Computed values

alpha-cristobalite SiO2 (101) surface, single silanol coverage 4.9 /nm², reaction O-Si(nPr)(OMe)2* + H2O + H2O → O-Si(nPr)(OH)(OMe)* + MeOH + H2O (co-reactant's ligand exchange; following O-H* + Si(nPr)(OMe)3 → O-Si(nPr)(OMe)2* + MeOH; the grafted Si is bonded to one O of the surface), 1.63 nm² supercell / ωB97M-V//r²SCAN+rVV10 with a CCSD(T) cluster correction (remark: not checked against measurements) / co-adsorption energy of both molecules before reaction (negative if bound): -1.11 eV / reaction energy (from the separated reactants to the separated products): 0.10 eV / reaction energy (from the separated reactants to the adsorbed products, before desorption): -0.89 eV / desorption energy of both gaseous products: 1.00 eV